Calculated properties

DFT-LDA run on Y2Sc3In3N8 (C2/m), P substituting for N (site 3 of 5), 1 in 16 (remark: doubtful: it includes the strain energy of another functional's geometry) finished: substitution energy E_sub = 3.04 eV
HSE06+D3(BJ) run on ordered Al0.25Ga0.75SI (Cm) finished: formation energy per atom = -0.98 eV per atom
DFT (PBEsol) run on OSi3Ti5 (P63/mcm) finished: B0 = 175 GPa
DFT (PBEsol) run on CoAuSn4 (P4/mmm) finished: mean atomic volume = 21.8 Å^3/atom
r2SCAN meta-GGA run on Co2La2Mg (C2/m), (100) face, 8.7 Å thin film finished: specific surface energy = 0.89 J/m2
HISS run on AgBaCaPd (C2) finished: calculated electronic band gap = 0.00 eV
r2SCAN meta-GGA run on AuInPd2Sn2, (10-10) slab, about 12 Å thick, orientation given in the ordered crystal's axes, with bismuth in place of the outermost tin finished: D(E) averaged from about 0.2 eV below to about 0.2 eV above EF = 0.305 states/eV per atom
MS1 run on Hf2TaSe4Te2 (P3m1), As substituting for Te (next to 3 Hf), 1 in 8 finished: D(E) averaged from about 0.4 eV below to about 0.4 eV above EF = 0.331 states/eV per atom
r²SCAN+D3(BJ) run on Sn4PtS10 (P-3m1), neutral Sn vacancy (site 1 of 2), 45-atom cell (remark: doubtful: the moment doesn't fit the electron count, so bands are partly filled on this k-mesh) finished: M_tot per cell = 0.875 Bohr magnetons, maximum local spin moment = 0.263 Bohr magnetons
r2SCAN meta-GGA run on Co4Fe3Ga (P4/mmm), neutral antisite Ga on the Fe sublattice (GaFe) (site 3 of 3), 32 atoms per supercell, pure elements as reference finished: formation energy E_f = 0.30 eV
GAM run on GeNiZr (Pnma), (100) face, 6.5 Å thin film finished: D(E) averaged from about 0.2 eV below to about 0.2 eV above EF = 0.815 states/eV per atom
SevenNet-l3i5 (machine-learned potential) run on Au6Ce2Ge6Sr (Fmmm) finished: formation energy per atom = -0.48 eV per atom
HLE17 run on F2O2W (Cc), 2D sheet, thickness of 2 layers finished: calculated electronic band gap = 2.36 eV
SG4 run on BiLa6O12 (R-3), Cl substitutional on O (ClO) (next to 1 Bi), 1 out of 24 finished: D(E) averaged from about 0.4 eV below to about 0.4 eV above EF = 0.725 states/eV per atom
HSE06 hybrid DFT run on Mg5Zn (Pmmm), Ag substitutional on Zn (AgZn), 1 out of 12 finished: D(E) averaged from about 0.4 eV below to about 0.4 eV above EF = 0.343 states/eV per atom
r2SCAN meta-GGA run on ScAu8Ga2 (P-1) (remark: doubtful: it includes the strain energy of another functional's geometry) finished: formation energy per atom = -0.29 eV per atom
HSE06 hybrid DFT run on Mo2NiW3 (Amm2), (110) face, 7.8 Å thin film (remark: doubtful: it includes the strain energy of another functional's geometry) finished: specific surface energy = 3.33 J/m2
DFT (PBEsol) run on AsGa2In4Sb5 (P3m1), neutral antisite Sb on the In sublattice (SbIn) (site 1 of 4), supercell of 36 atoms (remark: doubtful) finished: M_tot per cell = 0.443 Bohr magnetons, maximum local spin moment = 0.070 Bohr magnetons
HSE06 hybrid DFT run on F4Ir (Fdd2), (010) face, 16.7 Å thin film finished: E_vac − E_VBM = 7.54 eV
HSE06+D3(BJ) run on NbSeTe (R3m), 2D sheet, thickness of 2 layers finished: D(E) averaged from about 0.2 eV below to about 0.2 eV above EF = 0.805 states/eV per atom
HSE06 hybrid DFT run on CdInLiSe2Te (P1) finished: mean atomic volume = 29.2 Å^3/atom
r2SCAN meta-GGA run on trigonal F6Li2Zr, (10-10) face, 12.9 Å thin film finished: E_vac − E_CBM = 1.83 eV
r²SCAN+SOC run on In6LaY2 (P6/mmm), neutral antisite Y on the In sublattice (YIn), 27 atoms per supercell, pure elements as reference (remark: doubtful: it includes the strain energy of another functional's geometry) finished: formation energy E_f = 0.60 eV
r2SCAN meta-GGA run on ClCs5F4 (C2/m) finished: mean atomic volume = 30.0 Å^3/atom